DFT results

Pca2₁ Hf0.5Zr0.5O2 with 3.12% Mg on cation sites, compensated by vacancies on 1.56% of O sites, (001) film, -1% biaxial strain, Zr16Hf15MgO63 SQS cell, single domain, axis 1 = long axis, axis 3 ∥ P (fluorite reference) by LDA (remark: not checked against measurements) => piezoelectric coefficient e33 -1.15 C/m², piezoelectric coefficient e31 -0.59 C/m², piezoelectric coefficient e32 -1.49 C/m², piezoelectric coefficient e15 -0.04 C/m², piezoelectric coefficient e24 0.83 C/m²